compound, symmetry, functional, X-ray linear dichroism (XLD) at the beryllium K edge [Mb], BSE core-exciton binding energy of the first Be K-edge peak [eV]
behoite (Be(OH)2), -, BSE on r2SCAN, 3.4, -0.9
monoclinic NH4BeF3, "P21/c, no. 14", BSE on r2SCAN, 3.5, 0.0